First-principles data

[PBEsol] Pt2La3 (space group R-3), r2SCAN structure: mean Fermi velocity = 2.28 ×10⁵ m/s
[PBEsol] CdPdLa (space group P-62m), r2SCAN structure: mean Fermi velocity = 3.91 ×10⁵ m/s
[PBEsol] Cu8BaP4 (space group I4/m), r2SCAN structure: mean Fermi velocity = 4.85 ×10⁵ m/s
[PBEsol] shandite Sn2Ni3S2, r2SCAN structure: mean Fermi velocity = 3.76 ×10⁵ m/s
[r2SCAN] D019 MgCd3 (space group P63/mmc), r2SCAN structure: mean Fermi velocity = 11.6 ×10⁵ m/s
[HSE06] NiSrGe (space group Pnma), r2SCAN structure, axes b < a < c: mean Fermi velocity = 3.63 ×10⁵ m/s
[HSE06] ZnZr5Sb3 (space group P63/mcm), r2SCAN structure: mean Fermi velocity = 4.33 ×10⁵ m/s
[r2SCAN] Pb3La4 (space group I-43d), r2SCAN structure (remark: its Fermi surface is small, so slight doping could change this greatly; it has a gap, or nearly one, in some functional, so may be no metal): mean Fermi velocity = 3.68 ×10⁵ m/s
[r2SCAN] AlTa3C2 MAX phase, r2SCAN structure: mean Fermi velocity = 4.90 ×10⁵ m/s
[PBEsol] Cu2Sr2O5 (space group Pbam), r2SCAN structure, axes c < a < b (remark: it has a gap, or nearly one, in some functional, so may be no metal): mean Fermi velocity = 2.48 ×10⁵ m/s
[HSE06] LaNiIn (space group P-62m), r2SCAN structure: mean Fermi velocity = 4.19 ×10⁵ m/s
[LAK] IrBaP (space group P213), r2SCAN structure: mean Fermi velocity = 4.43 ×10⁵ m/s